First-principles data

At the time-dependent r2SCAN level, WReB8 in P-6m2 shows an energy loss at the strongest EEL peak by time-dependent density functional theory of 26.6 eV.